First-principles data

Li4Cl3Br (space group Pm-3m), neutral vacant lithium site (VLi) (next to 6 Cl), 32-atom cell by DFT (r2SCAN) → calculated largest eigenvalue gap in the neighborhood of the Fermi level 6.991 eV, calculated E_gap (HOMO-LUMO) 0.000 eV
SnHfGe2O7 (space group C2), neutral vacant germanium site (VGe), 33-atom cell by DFT (r2SCAN) → calculated largest eigenvalue gap in the neighborhood of the Fermi level 2.237 eV, calculated E_gap (HOMO-LUMO) 2.237 eV